Relaxed structures from a DFT study of these cases:
- off-center N on Si's site in NiSi (Pnma)
- interstitial N in NiSi (Pnma)
- off-center N on Ni's site in NiSi (Pnma)
- N at a vacancy of Ni near Ni on Si's site in NiSi (Pnma)

They can include metastable forms and reference structures, such as a clean host or a free molecule. Learned potentials proposed many of the starting structures, and made any amorphous part.

A periodic cell (NNi96Si96), relaxed in r2SCAN:
193
Lattice="-10.2237 10.0283 0 10.2237 10.0283 0 0 -10.0283 -11.1466" pbc="T T T"
Si 0.956 -5.874 -10.701
Si -4.175 -2.579 -10.658
Si 0.956 -2.483 -10.701
Si 6.032 -2.508 -10.68
Si -4.182 0.823 -10.691
Si 0.88 0.806 -10.705
Si 6.042 0.849 -10.691
Si -9.344 0.866 -10.705
Si -4.192 4.179 -10.68
Si 0.891 4.161 -10.662
Si 6.048 4.251 -10.658
Si 0.891 7.539 -10.662
Ni -2.29 -4.178 -10.213
Ni 2.539 -4.178 -10.099
Ni -2.589 -0.894 -10.095
Ni 2.538 -0.821 -10.098
Ni 7.621 -0.818 -10.095
Ni -7.759 -0.737 -10.138
Ni 2.465 2.408 -10.138
Ni -7.686 2.492 -10.098
Ni -2.603 2.489 -10.095
Ni 7.635 2.566 -10.095
Ni -2.591 5.85 -10.092
Ni 2.473 5.85 -10.119
N -4.165 -4.178 -9.793
Ni -0.032 -7.511 -9.413
Ni 0.043 -4.178 -9.445
Ni -5.112 -0.85 -9.441
Ni -0.032 -0.846 -9.413
Ni 5.086 -0.833 -9.414
Ni -5.138 2.504 -9.414
Ni -0.072 2.47 -9.415
Ni 5.111 2.521 -9.441
Ni -5.148 5.85 -9.414
Ni -0.055 5.85 -9.415
Ni -0.072 9.229 -9.415
Si 3.458 3.954 -8.903
Si 3.458 7.746 -8.903
Si -1.585 -5.819 -8.844
Si -1.585 -2.537 -8.844
Si 3.483 -2.501 -8.825
Si -6.735 0.845 -8.811
Si -1.661 0.799 -8.83
Si 3.489 0.827 -8.811
Si 8.563 0.872 -8.83
Si -6.74 4.172 -8.825
Si -1.652 4.165 -8.83
Si -1.652 7.535 -8.83
Ni 3.753 5.85 -7.998
Si 6.253 5.85 -8.004
Si 1.667 -4.178 -7.895
Si -3.441 -0.878 -7.894
Si 1.647 -0.853 -7.903
Si -8.577 2.524 -7.903
Si -3.464 2.5 -7.891
Si 1.621 2.48 -7.901
Si 6.782 2.55 -7.894
Si -3.466 5.85 -7.897
Si -3.464 9.2 -7.891
Si 1.621 9.22 -7.901
Si 1.531 5.85 -7.835
Ni 0.047 -5.843 -7.309
Ni 0.047 -2.513 -7.309
Ni -5.06 0.828 -7.302
Ni 0.028 0.807 -7.311
Ni 5.164 0.844 -7.302
Ni 0.023 4.15 -7.308
Ni -5.064 4.178 -7.3
Ni -5.064 7.521 -7.3
Ni 0.023 7.55 -7.308
Ni 0.028 10.893 -7.311
Ni 5.133 4 -7.228
Ni 5.133 7.7 -7.228
Ni -2.58 -2.676 -6.729
Ni 7.643 4.348 -6.729
Ni 2.61 -2.511 -6.624
Ni -2.517 0.819 -6.63
Ni 2.584 0.805 -6.622
Ni 2.568 4.123 -6.597
Ni -7.614 4.182 -6.624
Ni -2.51 4.179 -6.629
Ni -2.51 7.521 -6.629
Ni 2.568 7.576 -6.597
Ni -2.517 10.881 -6.63
Ni 2.584 10.894 -6.622
Si -0.963 -0.883 -6.062
Si -0.963 12.583 -6.062
Si -0.902 -4.178 -6.031
Si 4.207 -0.836 -6.034
Si 4.178 2.431 -5.962
Si -6.017 2.508 -6.034
Si -0.92 2.483 -6.039
Si -6.018 5.85 -6.023
Si -0.909 5.85 -6.041
Si -0.92 9.216 -6.039
Si 4.178 9.268 -5.962
Si 4.224 5.85 -5.902
Si 0.914 -2.513 -5.116
Si -4.184 0.843 -5.094
Si 0.897 0.808 -5.12
Si -4.187 4.187 -5.107
Si 0.906 4.166 -5.104
Si 6.022 4.152 -5.093
Si -4.187 7.513 -5.107
Si 0.906 7.534 -5.104
Si 6.022 7.548 -5.093
Si -4.184 10.857 -5.094
Si 0.897 10.891 -5.12
Si 0.914 14.213 -5.116
Ni -2.6 -0.851 -4.512
Ni 2.516 -0.855 -4.52
Ni -2.596 2.508 -4.527
Ni 2.496 2.475 -4.505
Ni -7.701 5.85 -4.505
Ni -2.584 5.85 -4.519
Ni 2.5 5.85 -4.49
Ni 7.611 5.85 -4.525
Ni -2.596 9.191 -4.527
Ni 2.496 9.225 -4.505
Ni -2.6 12.551 -4.512
Ni 2.516 12.554 -4.52
Ni -0.061 -0.849 -3.853
Ni -0.061 12.549 -3.853
Ni -5.145 2.531 -3.83
Ni -0.041 2.486 -3.848
Ni 5.077 2.481 -3.802
Ni -5.145 5.85 -3.813
Ni -0.03 5.85 -3.842
Ni 5.078 5.85 -3.81
Ni -5.145 9.169 -3.83
Ni -0.041 9.214 -3.848
Ni 5.077 9.219 -3.802
Ni -0.039 15.878 -3.84
Si -1.651 0.833 -3.257
Si -1.626 4.168 -3.259
Si 3.473 4.159 -3.253
Si -1.626 7.532 -3.259
Si 3.473 7.541 -3.253
Si -1.651 10.866 -3.257
Si 3.473 0.812 -3.245
Si -6.754 4.184 -3.226
Si -6.754 7.516 -3.226
Si 8.573 7.511 -3.25
Si 3.473 10.888 -3.245
Si -1.65 14.217 -3.25
Si -3.461 2.524 -2.327
Si 1.652 2.486 -2.333
Si -3.434 5.85 -2.32
Si 1.66 5.85 -2.308
Si 6.76 5.85 -2.315
Si -8.611 9.211 -2.347
Si -3.461 9.175 -2.327
Si 1.652 9.214 -2.333
Si 6.761 9.205 -2.305
Si -3.462 12.523 -2.305
Si 1.613 12.517 -2.347
Si 1.635 15.878 -2.299
Ni 0.081 4.142 -1.768
Ni 0.081 7.558 -1.768
Ni 0.027 0.84 -1.742
Ni -5.075 4.223 -1.669
Ni 5.158 4.167 -1.731
Ni -5.075 7.477 -1.669
Ni 5.158 7.533 -1.731
Ni -5.062 10.843 -1.737
Ni 0.027 10.859 -1.742
Ni 5.161 10.885 -1.737
Ni 0.023 14.209 -1.73
Ni 0.023 17.547 -1.73
Ni -2.496 4.175 -1.073
Ni 2.627 4.155 -1.061
Ni -2.496 7.524 -1.073
Ni 2.627 7.545 -1.061
Ni 7.705 7.524 -1.052
Ni -2.509 10.842 -1.055
Ni -7.635 10.862 -1.058
Ni 2.589 10.866 -1.058
Ni 7.714 10.886 -1.055
Ni -2.519 14.204 -1.052
Ni -7.673 7.595 -1.049
Ni 2.55 14.133 -1.049
Si -6.257 5.85 -0.613
Si -0.775 5.85 -0.581
Si -0.91 2.525 -0.466
Si 4.206 5.85 -0.477
Si -6.025 9.2 -0.458
Si -0.91 9.175 -0.466
Si 4.217 9.214 -0.468
Si 9.301 9.197 -0.467
Si -6.006 12.514 -0.468
Si -0.923 12.531 -0.467
Si 4.198 12.528 -0.458
Si -0.923 15.878 -0.467

A periodic cell (NNi96Si95), relaxed in r2SCAN:
192
Lattice="-10.2237 10.0283 0 10.2237 10.0283 0 0 -10.0283 -11.1466" pbc="T T T"
Si 0.934 -5.874 -10.694
Si -4.213 -2.507 -10.684
Si 0.929 -2.507 -10.661
Si 6.033 -2.507 -10.687
Si -9.325 0.846 -10.695
Si -4.198 0.818 -10.686
Si 0.934 0.86 -10.694
Si 6.023 0.855 -10.672
Si -4.2 4.159 -10.672
Si 0.898 4.168 -10.695
Si 6.026 4.196 -10.686
Si 0.882 7.521 -10.709
Ni 2.536 -4.186 -10.091
Ni -7.746 -0.812 -10.128
Ni 2.536 -0.828 -10.091
Ni 7.62 -0.823 -10.096
Ni -7.699 2.489 -10.086
Ni -2.6 2.483 -10.082
Ni 2.524 2.525 -10.086
Ni 7.624 2.532 -10.082
Ni -2.604 5.837 -10.096
Ni 2.478 5.826 -10.128
Ni -2.581 -4.15 -10.05
Ni -2.581 -0.864 -10.05
Ni -0.032 -7.524 -9.408
Ni 0.005 -4.236 -9.407
Ni -5.16 -0.838 -9.425
Ni 0.005 -0.778 -9.407
Ni 5.08 -0.83 -9.412
Ni -5.148 2.476 -9.405
Ni -0.032 2.51 -9.408
Ni 5.076 2.539 -9.405
Ni -5.144 5.844 -9.412
Ni -0.071 5.839 -9.431
Ni 5.064 5.852 -9.425
Ni -0.071 9.204 -9.431
Si -1.443 -2.507 -8.957
Si 3.349 7.521 -8.916
Si -1.629 -5.851 -8.808
Si 3.481 -2.507 -8.83
Si -6.755 0.807 -8.81
Si -1.629 0.837 -8.808
Si 3.485 0.852 -8.823
Si 8.564 0.855 -8.823
Si -6.739 4.163 -8.823
Si -1.66 4.16 -8.823
Si 3.469 4.208 -8.81
Si -1.656 7.521 -8.836
Si 1.677 -4.2 -7.885
Si -3.454 -0.91 -7.873
Si 1.677 -0.814 -7.885
Si -8.562 2.477 -7.888
Si -3.477 2.462 -7.871
Si 1.662 2.537 -7.888
Si 6.747 2.552 -7.871
Si -3.474 5.845 -7.893
Si 1.604 5.841 -7.916
Si 6.769 5.924 -7.873
Si -3.474 9.198 -7.893
Si 1.604 9.202 -7.916
Ni 4.917 7.521 -7.424
Ni 0.07 -5.883 -7.312
Ni 0.065 -2.507 -7.306
Ni -5.068 0.746 -7.296
Ni 0.07 0.869 -7.312
Ni 5.161 0.861 -7.302
Ni -5.062 4.153 -7.302
Ni 0.023 4.169 -7.309
Ni 5.156 4.268 -7.296
Ni -5.072 7.521 -7.305
Ni 0.017 7.521 -7.314
Ni 0.023 10.874 -7.309
N -3.408 -2.507 -7.075
Ni 2.547 7.521 -6.651
Ni 2.603 -2.507 -6.631
Ni -2.51 0.763 -6.636
Ni 2.619 0.864 -6.622
Ni -7.605 4.15 -6.622
Ni -2.527 4.169 -6.626
Ni 2.606 4.225 -6.619
Ni 7.713 4.251 -6.636
Ni -2.526 7.521 -6.631
Ni 2.606 10.818 -6.619
Ni -2.527 10.873 -6.626
Si -0.901 -4.176 -6.055
Si -0.901 -0.838 -6.055
Si 4.201 -0.825 -6.042
Si -6.009 2.456 -6.049
Si -0.926 2.497 -6.035
Si 4.214 2.558 -6.049
Si -6.023 5.839 -6.042
Si -0.926 5.845 -6.039
Si -0.926 9.197 -6.039
Si -0.926 12.545 -6.035
Si 4.248 5.939 -5.948
Si 4.248 9.103 -5.948
Ni 6.137 7.521 -5.327
Si 0.914 -2.507 -5.118
Si -4.201 0.768 -5.105
Si 0.915 0.84 -5.119
Si -4.201 4.164 -5.105
Si 0.914 4.187 -5.117
Si 6.023 4.246 -5.105
Si -4.204 7.521 -5.11
Si 0.897 7.521 -5.113
Si -4.201 10.878 -5.105
Si 0.914 10.855 -5.117
Si 0.915 14.203 -5.119
Ni 2.517 -0.829 -4.526
Ni -2.551 -0.736 -4.485
Ni -2.603 2.484 -4.521
Ni 2.525 2.519 -4.527
Ni -7.706 5.843 -4.526
Ni -2.601 5.848 -4.517
Ni 7.673 5.75 -4.485
Ni 2.499 5.859 -4.513
Ni -2.601 9.194 -4.517
Ni 2.499 9.183 -4.513
Ni 2.525 12.523 -4.527
Ni -2.603 12.558 -4.521
Ni -0.035 -0.839 -3.852
Ni -0.035 15.882 -3.852
Ni -5.148 2.486 -3.848
Ni -0.034 2.517 -3.842
Ni 5.076 2.528 -3.848
Ni -5.15 5.846 -3.842
Ni -0.045 5.848 -3.837
Ni 5.03 5.832 -3.775
Ni -5.15 9.197 -3.842
Ni -0.045 9.194 -3.837
Ni 5.03 9.21 -3.775
Ni -0.034 12.525 -3.842
Si 3.471 0.843 -3.258
Si -6.752 4.171 -3.258
Si -1.645 4.171 -3.255
Si -6.756 7.521 -3.258
Si 3.49 7.521 -3.252
Si 8.514 7.521 -3.339
Si -1.645 10.872 -3.255
Si -1.623 0.863 -3.223
Si 3.474 4.184 -3.246
Si -1.639 7.521 -3.245
Si 3.474 10.859 -3.246
Si -1.623 14.179 -3.223
Si -3.475 2.512 -2.316
Si 1.648 2.514 -2.332
Si 6.755 5.847 -2.344
Si -3.471 5.855 -2.325
Si 1.642 5.856 -2.319
Si -8.592 9.19 -2.329
Si -3.471 9.188 -2.325
Si 1.642 9.187 -2.319
Si 6.755 9.195 -2.344
Si -3.475 12.531 -2.316
Si 1.648 12.529 -2.332
Si 1.631 15.881 -2.329
Ni 0 17.55 -1.768
Ni 0.046 0.849 -1.732
Ni -5.074 4.184 -1.738
Ni 0.04 4.18 -1.732
Ni 5.151 4.164 -1.714
Ni -5.077 7.521 -1.734
Ni 0.04 7.521 -1.72
Ni 5.159 7.521 -1.727
Ni -5.074 10.859 -1.738
Ni 0.04 10.862 -1.732
Ni 5.151 10.879 -1.714
Ni 0.046 14.194 -1.732
Ni 2.605 4.176 -1.054
Ni -7.643 7.521 -1.062
Ni 7.701 7.521 -1.076
Ni -7.634 10.866 -1.062
Ni 2.605 10.867 -1.054
Ni 2.589 14.205 -1.062
Ni -2.518 4.196 -1.048
Ni -2.515 7.521 -1.041
Ni 2.6 7.521 -1.048
Ni -2.518 10.846 -1.048
Ni 7.704 10.873 -1.043
Ni -2.52 14.198 -1.043
Si -0.923 2.516 -0.457
Si -6.037 5.848 -0.467
Si 4.208 5.848 -0.467
Si -0.904 5.85 -0.45
Si -6.037 9.194 -0.467
Si -0.904 9.192 -0.45
Si 4.208 9.195 -0.467
Si 9.292 9.194 -0.485
Si -6.025 12.522 -0.458
Si -0.923 12.527 -0.457
Si 4.199 12.549 -0.458
Si -0.932 15.877 -0.485

A periodic cell (NNi96Si95), relaxed in r2SCAN:
192
Lattice="-10.2237 10.0283 0 10.2237 10.0283 0 0 -10.0283 -11.1466" pbc="T T T"
Si 0.917 -5.852 -10.675
Si -4.191 -2.513 -10.673
Si 0.943 -2.504 -10.691
Si 6.011 -2.485 -10.693
Si -9.334 0.815 -10.692
Si -4.181 0.825 -10.676
Si 0.9 0.853 -10.677
Si 6.033 0.855 -10.67
Si -4.217 4.143 -10.676
Si 0.903 4.185 -10.691
Si 6.038 4.186 -10.678
Si 0.896 7.513 -10.709
Ni -2.582 -4.171 -10.081
Ni 2.543 -4.187 -10.115
Ni -7.723 -0.85 -10.108
Ni -2.585 -0.847 -10.091
Ni 2.51 -0.809 -10.088
Ni 7.616 -0.841 -10.093
Ni -7.731 2.48 -10.074
Ni -2.598 2.513 -10.089
Ni 2.511 2.535 -10.076
Ni 7.635 2.514 -10.097
Ni -2.627 5.843 -10.115
Ni 2.511 5.845 -10.09
Ni -0.034 -7.534 -9.414
Ni -0.025 -4.168 -9.414
Ni -5.147 -0.838 -9.423
Ni -0.034 -0.836 -9.416
Ni 5.075 -0.811 -9.393
Ni -5.154 2.47 -9.379
Ni -0.049 2.518 -9.413
Ni 5.075 2.535 -9.39
Ni -5.157 5.847 -9.449
Ni 5.081 5.839 -9.403
Ni -0.054 5.853 -9.424
Ni -0.066 9.177 -9.433
Si 3.484 -2.5 -8.851
Si -1.628 -5.848 -8.827
Si -1.641 -2.504 -8.791
Si -6.757 0.805 -8.813
Si -1.643 0.83 -8.824
Si 8.577 0.835 -8.828
Si 3.472 0.861 -8.816
Si -6.745 4.164 -8.839
Si -1.655 4.185 -8.828
Si 3.474 4.197 -8.787
Si -1.663 7.511 -8.834
Si 3.457 7.518 -8.834
Si 1.67 -4.178 -7.912
Si -3.478 -0.862 -7.877
Si 1.66 -0.819 -7.906
Si -8.568 2.471 -7.881
Si -3.472 2.488 -7.88
Si 1.629 2.521 -7.885
Si 6.767 2.523 -7.899
Si -3.489 5.847 -7.915
Si 1.628 5.862 -7.889
Si 6.751 5.874 -7.853
Si -3.47 9.202 -7.887
Si 1.614 9.191 -7.925
Ni 5.127 7.543 -7.377
Ni 0.075 -5.869 -7.331
Ni 0.086 -2.476 -7.332
Ni -5.073 0.793 -7.295
Ni 0.037 0.829 -7.306
Ni 5.156 0.863 -7.3
Ni -5.072 4.164 -7.31
Ni 0.025 4.189 -7.307
Ni -5.071 7.529 -7.31
Ni 0.017 7.519 -7.312
Ni 0.034 10.855 -7.311
Ni 5.15 4.218 -7.227
Ni -2.528 -2.502 -6.629
Ni 2.625 -2.495 -6.646
Ni -2.514 0.819 -6.63
Ni 2.592 0.842 -6.624
Ni -7.605 4.166 -6.642
Ni -2.526 4.184 -6.634
Ni 2.592 4.185 -6.605
Ni 7.73 4.17 -6.642
Ni -2.527 7.514 -6.634
Ni 2.566 7.569 -6.635
Ni 2.615 10.806 -6.623
Ni -2.514 10.872 -6.626
Si -0.833 -4.16 -6.13
Si -6.02 5.846 -6.05
Si 4.146 5.944 -6.07
Si -0.931 -0.86 -6.028
Si 4.211 -0.82 -6.041
Si -6.023 2.478 -6.049
Si -0.922 2.506 -6.044
Si 4.183 2.511 -6.02
Si -0.918 5.854 -6.03
Si -0.922 9.188 -6.034
Si -0.9 12.539 -6.042
Si 4.318 9.101 -5.935
Si 0.949 -2.485 -5.13
Si -4.19 0.82 -5.108
Si 0.899 0.821 -5.118
Si 6.07 4.146 -5.08
Si -4.199 4.173 -5.112
Si 0.892 4.168 -5.105
Si -4.198 7.519 -5.11
Si 0.912 7.532 -5.1
Si -4.192 10.871 -5.108
Si 0.919 10.86 -5.122
Si 0.94 14.192 -5.129
Ni 5.592 7.268 -4.917
Ni 7.869 5.846 -4.586
Ni -2.613 -0.829 -4.521
Ni 2.534 -0.828 -4.525
Ni -2.599 2.507 -4.522
Ni 2.488 2.478 -4.525
Ni -7.695 5.849 -4.529
Ni 2.505 5.823 -4.521
Ni -2.595 5.851 -4.516
Ni -2.598 9.193 -4.516
Ni 2.507 9.217 -4.519
Ni -2.579 12.54 -4.522
Ni 2.528 12.53 -4.527
N 6.062 5.624 -4.135
Ni 0.015 15.885 -3.873
Ni -0.03 -0.84 -3.843
Ni -5.144 2.503 -3.84
Ni -0.058 2.487 -3.84
Ni 5.063 2.501 -3.84
Ni -5.147 5.846 -3.843
Ni -0.041 5.853 -3.836
Ni -5.143 9.194 -3.839
Ni -0.043 9.205 -3.834
Ni 5.015 9.332 -3.755
Ni -0.026 12.529 -3.845
Si 3.587 7.495 -3.37
Si -1.658 0.811 -3.259
Si -6.746 7.522 -3.251
Si 8.578 7.524 -3.315
Si -1.589 14.212 -3.269
Si 3.467 0.834 -3.239
Si 3.457 4.147 -3.248
Si -6.747 4.175 -3.25
Si -1.634 4.178 -3.249
Si -1.634 7.523 -3.243
Si -1.64 10.869 -3.246
Si 3.447 10.893 -3.218
Si 6.338 5.815 -2.413
Si 6.755 9.183 -2.355
Si -3.461 2.51 -2.321
Si 1.634 2.499 -2.325
Si -3.469 5.849 -2.32
Si 1.68 5.86 -2.346
Si -8.586 9.175 -2.33
Si -3.467 9.193 -2.314
Si 1.665 9.188 -2.336
Si 1.642 12.548 -2.322
Si -3.458 12.553 -2.334
Si 1.648 15.883 -2.33
Ni 0.012 17.546 -1.759
Ni 0.027 0.818 -1.738
Ni 5.095 4.021 -1.664
Ni -5.068 4.177 -1.727
Ni 0.047 4.181 -1.731
Ni -5.068 7.519 -1.726
Ni 0.061 7.524 -1.738
Ni 5.124 7.637 -1.705
Ni -5.069 10.869 -1.731
Ni 0.04 10.871 -1.728
Ni 5.15 10.902 -1.7
Ni 0.043 14.207 -1.735
Ni 7.643 7.407 -1.154
Ni -2.511 4.184 -1.053
Ni -7.625 7.514 -1.055
Ni 2.614 7.522 -1.075
Ni -7.649 10.839 -1.051
Ni -2.511 10.871 -1.056
Ni 7.706 10.862 -1.055
Ni 2.599 14.219 -1.052
Ni -2.577 14.3 -1.128
Ni 2.587 4.168 -1.048
Ni -2.511 7.517 -1.048
Ni 2.579 10.886 -1.038
Si -0.91 2.504 -0.47
Si -6.02 5.847 -0.452
Si 4.215 5.845 -0.55
Si -0.902 5.856 -0.46
Si -6.023 9.193 -0.463
Si -0.905 9.191 -0.465
Si 9.255 9.156 -0.496
Si -0.945 12.561 -0.477
Si -0.927 15.878 -0.478
Si 4.185 9.248 -0.429
Si -6.057 12.459 -0.396
Si 4.193 12.554 -0.442
